We ran PET-OMat-S (machine-learned potential) on a Sb atom occupying a Sn lattice site (5-fold site) in orthorhombic Ba2Pd4Sn3Bi (C222) (1 in 9) and found that its energy of substitution is -0.2 eV.

When a vanadium atom occupying a W lattice site in a sheet of Ag2WSe4 (1 in 4) is calculated with GGA-PBEsol, the electron work function is 5.4 eV.